{"compound": "pre-perovskite PbTiO3", "space_group": "I4/m", "system": "Ho on Pb's site, in the growth that favours it most", "method": "r2SCAN with HSE06 band edges", "remark": "further charges may be stable", "defect formation energy at the valence band maximum (q = +1) [eV]": -1.12, "defect formation energy at the valence band maximum (q = 0) [eV]": 2.25}
{"compound": "Cu2TiSe3", "space_group": "C2/m", "system": "Fe on Cu's site, site 4i at 0.04 0 0.16", "method": "r2SCAN with HSE06 band edges", "E_ZPL (electron capture, initial charge +1) [eV]": 0.61, "reorganization energy for electron capture by the q = +1 defect [eV]": 0.16, "mean energy of the phonons coupled to electron capture by a center of charge +1 [meV]": 19, "lower bound on the Huang–Rhys factor S for electron capture in charge state +1": 8.4, "classical nonradiative multiphonon (NMP) barrier for electron capture in charge state +1 [eV]": 0.30, "Eem (radiative e⁻ capture, initial charge +1) [eV]": 0.44}